C substituting for N (site 3 of 8) in GeSi2N4 (Pm) (1 in 16) was studied in PBEsol, where its cell spin magnetic moment equals 1 μ_B and its maximum spin magnetic moment on a single atom equals 0.360 μ_B.
As substituting for O in HfO2 (P-3m1) (1 in 18) was studied in PBE+D3(BJ), where its cell spin magnetic moment equals 0.926 μ_B and its maximum spin magnetic moment on a single atom equals 0.278 μ_B.
Within SCAN, the As_O defect (site 5 of 5) in SiO2 (C2) (on 1 of 24 sublattice sites) is found to have a cell spin magnetic moment of 1 μ_B and a maximum spin magnetic moment on a single atom of 0.394 μ_B.
The Cl_S defect in MoSSe (P-3m1) (on 1 of 8 sublattice sites) was studied in LDA (remark: doubtful), where its cell spin magnetic moment equals 0.000 μ_B and its maximum spin magnetic moment on a single atom equals 0.000 μ_B.